First-principles data

## lithium niobite (R3m, #160)
r2SCAN+rVV10 results
calculated minimum direct energy gap: 1.89 eV

## KBa2CrO8P (R3m, #160)
DFT-HSE06 results
calculated minimum direct energy gap: 3.73 eV
volumetric mass density: 4.40 g/cm^3
E_compound − E_competing phases: 8 meV/atom

## AgCa2O3 (Aem2, #39)
DFT-HSE06 results
calculated minimum direct energy gap: 1.04 eV
calculated band gap with SOC: 1.00 eV

## Au3Ac3As4 (I-43d, #220)
DFT-HSE06 results
calculated minimum direct energy gap: 0.54 eV
calculated band gap with SOC: 0.39 eV